First-principles data

* Y4NiGa3 in Pmm2: r2SCAN meta-GGA bulk elastic modulus 72 GPa
* Ti3SbH in Pm-3m, NM calculation: r2SCAN meta-GGA crystal density 6.23 g/cm3, energy of cohesion 4.31 eV atom⁻¹, electronic density of states at the Fermi level N(E_F) 0.937 per eV per atom
* ScCu2Al in Fm-3m: r2SCAN meta-GGA elongation ratio of the Wulff shape 1, ECS flatness 1, surface area fraction of the dominant form on the equilibrium crystal shape 49 %, surface energy weighted by Wulff facet area fractions 1.661 J/m2, E_form (5 nm NP) -0.247 eV atom⁻¹, equilibrium morphology sphericity 0.97
* NdNiSb in F-43m, (100) facet, NM calculation: r2SCAN meta-GGA (remark: may be polar) E_surf 1.13 J/m2
* Hf3MoCu2 in Cmmm: r2SCAN meta-GGA crystal density 12.17 g/cm3, ΔE vs. competing phases 54 meV/atom, energy of cohesion 5.53 eV atom⁻¹, electronic density of states at the Fermi level N(E_F) 0.73 per eV per atom
* GaGeO3 in P-31m: a search for hops corrected in HSE06 (with a learned potential, which alone relaxed some or all structures) HSE06-calculated migration energy E_m of Cu_i along the easiest route 0.221 eV
* Bi2SeS2 in R-3m, (11-20) facet: r2SCAN+rVV10 ionization potential (semilocal DFT) 5.28 eV, semilocal electron affinity χ = E_vac − E_C 4.22 eV
* LaPt4In6 in I-42m: r2SCAN+rVV10 bulk elastic modulus 113 GPa